Computed values

| formula | system | method | remark | segregation energy from its most stable site in bulk Ru (negative if bound) [eV] |
|---|---|---|---|---|
| asymmetric 53° grain boundary (12 -10 -2 3)/(-4 -6 10 13) in hcp Ru with interstitial O | stability rank 65 (of 161 sites, from the most stable down) by ML interatomic potential, 0.77 solute atoms per nm² of area | RPBE | not checked against measurements | -1.07 |